We ran r2SCAN+rVV10 on the 119Sn Mössbauer effect in PbMgSn2Br8 (space group P2/m) and found that its isomer shift (IS) at the Sn site relative to CaSnO3 or SnO2 is 4.25 mm/s, its Sn Mössbauer ΔEQ is -0.15 mm/s, its zz component of the Sn electric-field-gradient tensor in its principal axis system is 1.62 ×10²¹ V/m² and its EFG asymmetry (Sn) is 0.89.

When the 119Sn Mössbauer effect in AgSnTeSe4 (space group Imma) is calculated with r2SCAN+rVV10, the isomer shift (IS) at the Sn site relative to CaSnO3 or SnO2 is 2.36 mm/s, the Sn Mössbauer ΔEQ is 0.19 mm/s, the zz component of the Sn electric-field-gradient tensor in its principal axis system is -2.10 ×10²¹ V/m² and the EFG asymmetry (Sn) is 0.72.

When the 119Sn Mössbauer effect in Fe3Sn (space group Pm-3m) is calculated with r²SCAN, the isomer shift (IS) at the Sn site relative to CaSnO3 or SnO2 is 1.43 mm/s and the Sn Mössbauer ΔEQ is 0.00 mm/s.

When the 119Sn Mössbauer effect in LaPt3Sn (space group P4mm) is calculated with r²SCAN, the isomer shift (IS) at the Sn site relative to CaSnO3 or SnO2 is 1.62 mm/s, the Sn Mössbauer ΔEQ is 1.03 mm/s, the zz component of the Sn electric-field-gradient tensor in its principal axis system is -12.5 ×10²¹ V/m² and the EFG asymmetry (Sn) is 0.00.

We ran r²SCAN on the 119Sn Mössbauer effect in BaInSn4 (space group Immm) and found that its isomer shift (IS) at the Sn site relative to CaSnO3 or SnO2 is 2.34 mm/s, its Sn Mössbauer ΔEQ is -0.86 mm/s, its zz component of the Sn electric-field-gradient tensor in its principal axis system is 9.36 ×10²¹ V/m² and its EFG asymmetry (Sn) is 0.83.

When the 119Sn Mössbauer effect in C14H16N4O4Sn (space group P-1) is calculated with r2SCAN+rVV10, the isomer shift (IS) at the Sn site relative to CaSnO3 or SnO2 is 1.36 mm/s, the Sn Mössbauer ΔEQ is 4.51 mm/s, the zz component of the Sn electric-field-gradient tensor in its principal axis system is -54.0 ×10²¹ V/m² and the EFG asymmetry (Sn) is 0.21.

We ran r²SCAN on the 119Sn Mössbauer spectrum of Nb2FePdSn2 (space group I-42d) and found that its isomer shift (IS) at the Sn site relative to CaSnO3 or SnO2 is 1.47 mm/s, its Sn Mössbauer ΔEQ is -0.15 mm/s, its zz component of the Sn electric-field-gradient tensor in its principal axis system is 1.62 ×10²¹ V/m² and its EFG asymmetry (Sn) is 0.95.

When the 119Sn Mössbauer spectrum of CoGaSn (space group C2/m) is calculated with r²SCAN, the isomer shift (IS) at the Sn site relative to CaSnO3 or SnO2 is 1.99 mm/s, the Sn Mössbauer ΔEQ is 1.29 mm/s, the zz component of the Sn electric-field-gradient tensor in its principal axis system is -14.9 ×10²¹ V/m² and the EFG asymmetry (Sn) is 0.52.

We ran r2SCAN+rVV10 on the 119Sn Mössbauer effect in Sr2SnSe4 (space group Ama2) and found that its isomer shift (IS) at the Sn site relative to CaSnO3 or SnO2 is 1.54 mm/s, its Sn Mössbauer ΔEQ is -0.30 mm/s, its zz component of the Sn electric-field-gradient tensor in its principal axis system is 3.53 ×10²¹ V/m² and its EFG asymmetry (Sn) is 0.38.

When the 119Sn Mössbauer spectrum of bcc Sn (space group Im-3m) is calculated with r²SCAN, the isomer shift (IS) at the Sn site relative to CaSnO3 or SnO2 is 2.86 mm/s and the Sn Mössbauer ΔEQ is 0.00 mm/s.

We ran r²SCAN on the 119Sn Mössbauer effect in Co2SnP (space group Pmmn) and found that its isomer shift (IS) at the Sn site relative to CaSnO3 or SnO2 is 1.82 mm/s, its Sn Mössbauer ΔEQ is -0.64 mm/s, its zz component of the Sn electric-field-gradient tensor in its principal axis system is 7.43 ×10²¹ V/m² and its EFG asymmetry (Sn) is 0.45.

We ran r2SCAN+rVV10 on the 119Sn Mössbauer effect in Cs3Pb2SnCl9 (space group P-3m1) and found that its isomer shift (IS) at the Sn site relative to CaSnO3 or SnO2 is 4.25 mm/s, its Sn Mössbauer ΔEQ is -0.01 mm/s, its zz component of the Sn electric-field-gradient tensor in its principal axis system is 0.074 ×10²¹ V/m² and its EFG asymmetry (Sn) is 0.00.

We ran r²SCAN on the 119Sn Mössbauer effect in CuCrSnSe4 (space group Imma) and found that its isomer shift (IS) at the Sn site relative to CaSnO3 or SnO2 is 1.62 mm/s, its Sn Mössbauer ΔEQ is 0.16 mm/s, its zz component of the Sn electric-field-gradient tensor in its principal axis system is -1.94 ×10²¹ V/m² and its EFG asymmetry (Sn) is 0.13.

When the 119Sn Mössbauer spectrum of LaAg2SnSi (space group I4mm) is calculated with r²SCAN, the isomer shift (IS) at the Sn site relative to CaSnO3 or SnO2 is 1.75 mm/s, the Sn Mössbauer ΔEQ is -0.55 mm/s, the zz component of the Sn electric-field-gradient tensor in its principal axis system is 6.60 ×10²¹ V/m² and the EFG asymmetry (Sn) is 0.00.

When the 119Sn Mössbauer effect in CaSnSb (space group P4/nmm) is calculated with r2SCAN+rVV10, the isomer shift (IS) at the Sn site relative to CaSnO3 or SnO2 is 2.43 mm/s, the Sn Mössbauer ΔEQ is 1.13 mm/s, the zz component of the Sn electric-field-gradient tensor in its principal axis system is -13.6 ×10²¹ V/m² and the EFG asymmetry (Sn) is 0.00.

We ran r²SCAN on the 119Sn Mössbauer effect in stannite copper cadmium tin sulfide and found that its isomer shift (IS) at the Sn site relative to CaSnO3 or SnO2 is 1.62 mm/s, its Sn Mössbauer ΔEQ is 0.12 mm/s, its zz component of the Sn electric-field-gradient tensor in its principal axis system is -1.49 ×10²¹ V/m² and its EFG asymmetry (Sn) is 0.00.

When the 119Sn Mössbauer effect in CaBi2SnO6 (space group R3) is calculated with r²SCAN, the isomer shift (IS) at the Sn site relative to CaSnO3 or SnO2 is 0.22 mm/s, the Sn Mössbauer ΔEQ is -0.26 mm/s, the zz component of the Sn electric-field-gradient tensor in its principal axis system is 3.13 ×10²¹ V/m² and the EFG asymmetry (Sn) is 0.00.

When the 119Sn Mössbauer effect in SrPdSn (space group P-62m) is calculated with r²SCAN, the isomer shift (IS) at the Sn site relative to CaSnO3 or SnO2 is 1.95 mm/s, the Sn Mössbauer ΔEQ is -0.85 mm/s, the zz component of the Sn electric-field-gradient tensor in its principal axis system is 9.92 ×10²¹ V/m² and the EFG asymmetry (Sn) is 0.46.

We ran r²SCAN on the 119Sn Mössbauer effect in Cu2Au4AlSn (space group R-3m) and found that its isomer shift (IS) at the Sn site relative to CaSnO3 or SnO2 is 2.01 mm/s, its Sn Mössbauer ΔEQ is -0.47 mm/s, its zz component of the Sn electric-field-gradient tensor in its principal axis system is 5.62 ×10²¹ V/m² and its EFG asymmetry (Sn) is 0.00.

When the 119Sn Mössbauer effect in Ti4SnSiC2 (space group P-6m2) is calculated with r²SCAN, the isomer shift (IS) at the Sn site relative to CaSnO3 or SnO2 is 2.02 mm/s, the Sn Mössbauer ΔEQ is 2.41 mm/s, the zz component of the Sn electric-field-gradient tensor in its principal axis system is -29.1 ×10²¹ V/m² and the EFG asymmetry (Sn) is 0.00.

When the 119Sn Mössbauer effect in MgInSn (space group P2/m) is calculated with r²SCAN, the isomer shift (IS) at the Sn site relative to CaSnO3 or SnO2 is 2.56 mm/s, the Sn Mössbauer ΔEQ is -0.34 mm/s, the zz component of the Sn electric-field-gradient tensor in its principal axis system is 3.78 ×10²¹ V/m² and the EFG asymmetry (Sn) is 0.67.

We ran r²SCAN on the 119Sn Mössbauer effect in MnSnSb (space group Fmmm) and found that its isomer shift (IS) at the Sn site relative to CaSnO3 or SnO2 is 2.46 mm/s, its Sn Mössbauer ΔEQ is 1.17 mm/s, its zz component of the Sn electric-field-gradient tensor in its principal axis system is -14.1 ×10²¹ V/m² and its EFG asymmetry (Sn) is 0.10.

When the 119Sn Mössbauer effect in Ca4Rh7Sn6 (space group Im-3m) is calculated with r²SCAN, the isomer shift (IS) at the Sn site relative to CaSnO3 or SnO2 is 1.79 mm/s, the Sn Mössbauer ΔEQ is -0.37 mm/s, the zz component of the Sn electric-field-gradient tensor in its principal axis system is 4.44 ×10²¹ V/m² and the EFG asymmetry (Sn) is 0.00.

We ran r²SCAN on the 119Sn Mössbauer effect in NiCuSn (space group P42/mmc) and found that its isomer shift (IS) at the Sn site relative to CaSnO3 or SnO2 is 1.76 mm/s, its Sn Mössbauer ΔEQ is -2.85 mm/s, its zz component of the Sn electric-field-gradient tensor in its principal axis system is 33.9 ×10²¹ V/m² and its EFG asymmetry (Sn) is 0.31.